formula, space group, method, result
Al32Ge16Te15S, P-4, HSEsol, calculated energy gap 1.5 eV
AgZn3InS5, P1, G₀W₀@r2SCAN, "calculated direct–fundamental quasiparticle gap difference (G₀W₀, electron–hole interaction neglected) 0.00 eV"
MgHg₂ intermetallic, I4/mmm, DFT (r2SCAN), total magnetic moment per atom 0.0 μB per atom
chalcopyrite CdSnSb₂, -, HSE06+D3, total magnetic moment per atom 0.0 μB per atom